compound & case & method & remark & result \\
\hline
single Ir atom on S-deficient freestanding monolayer 1H-TaS2, one S atom removed from the top surface & where it lands from above & rev-vdW-DF2 & - & Bader effective charge of Ir, positive for electron loss -0.73 e; Ir magnetic moment (Hirshfeld) 0.00 Bohr magnetons; total spin moment of the cell 0 Bohr magnetons; d_min(Ir–Ta) 2.48 angstrom \\
Al(CH3CH(CH2)CH3)I2(ad) dissociation to AlI2(ad) + CH3CH(CH2)CH3(ad) over Al3Ti(110) (Al termination) & - & harmonic transition-state theory on optB88-vdW//rev-vdW-DF2 & the same calculation in rev-vdW-DF2 missed its lab check on barriers; an adsorbate has partly split & log10 kf(200 °C) in s⁻¹ 7.6; log10 kf(300 °C) in s⁻¹ 8.4; log10 kf(400 °C) in s⁻¹ 9.0 \\
In-substituted rutile TiO2 (8-f.u. supercell, 2 In_Ti, 1 oxygen vacancy) & lowest arrangement found, stress-free, space group Imm2, the ideal rutile cell's axes a ≤ b, single domain at 0 K and fixed strain & PBEsol & the same calculation in r2SCAN+rVV10 missed its lab check; undoped rutile TiO2 comes out much too soft & lowest principal value of the static dielectric constant κ 15.2; intermediate principal component of the diagonalized static dielectric tensor 33.5; static relative permittivity εr (maximum principal value) 58.2 \\
breakdown of CH2C(CH2)N already adsorbed on Ni/Si-terminated NiSi(111) into CH2CN* and CH2* & - & optB88-vdW//rev-vdW-DF2 & the same calculation in rev-vdW-DF2 missed its lab check; the surface itself rearranges & activation barrier relative to the adsorbed reactant 2.02 eV \\
gallium nitride & O interstitial defect, charge +1, 1 unpaired electron, no free-carrier scattering, 1e20 defects/cm³ & r2SCAN + T-matrix and Boltzmann transport & this method missed its lab check on dopants that give free carriers; the defect's scattering is probably a little low; leaves out scattering by the defect's spin or reorientation & defect contribution to the mean phonon scattering rate at 1 THz 0.052 ns⁻¹; defect contribution to the mean phonon scattering rate at 1.5 THz 0.31 ns⁻¹; defect contribution to the mean phonon scattering rate at 2 THz 1.3 ns⁻¹; defect contribution to the mean phonon scattering rate at 3 THz 18 ns⁻¹; defect contribution to the mean phonon scattering rate at 4 THz 84 ns⁻¹; defect contribution to the mean phonon scattering rate at 6 THz 44 ns⁻¹ \\
SiH2F2 adsorption on Ru/Si-terminated CsCl-type RuSi(110) & - & r2SCAN+rVV10//rev-vdW-DF2 & the same calculation in rev-vdW-DF2 missed its lab check on binding energies; some starts fell apart, so it may be short-lived & harmonic-oscillator adsorption free energy at 10 Pa, 200 °C -0.66 eV; harmonic-oscillator adsorption free energy at 10 Pa, 300 °C -0.40 eV; harmonic-oscillator adsorption free energy at 10 Pa, 400 °C -0.15 eV \\
amorphous SiO2 surface bearing 4.1 OH groups per nm² & reaction Ru(dmbd)(CO)3 → Ru(dmbd)(CO)2* + CO (Ru(dmbd)(CO)3 = tricarbonyl(2,3-dimethylbutadiene)ruthenium) at a full inhibitor layer of trimethoxy(propyl)silane (bound by Si(nPr)(OMe)3 + H* → SiC5H13O2* + CH4O; 2.8 per nm²), 1.45 nm² cell, gas at 10 Pa & transition-state theory on r2SCAN+rVV10 & not checked against measurements; from a constrained structure, not a true saddle; one patch of a glass that a learned potential made; the final products' energy is unknown; the slab has a lower form; with estimated vibrations & log10(r_net / s⁻¹) per site at 150 °C, competing reactions neglected -55.2; log10(r_net / s⁻¹) per site at 250 °C, competing reactions neglected -45.4; log10(r_net / s⁻¹) per site at 350 °C, competing reactions neglected -38.6 \\
atomic F adsorbed on θ-TaN(0001), with a full layer of NH in the places of the next N & coverage 1.12 per nm² & RPBE & an idealized termination; at best metastable, as a reacted form is lower in r2SCAN+rVV10; a bond of the surface opens & shortest bond from adsorbate F to surface Ta 1.95 angstrom \\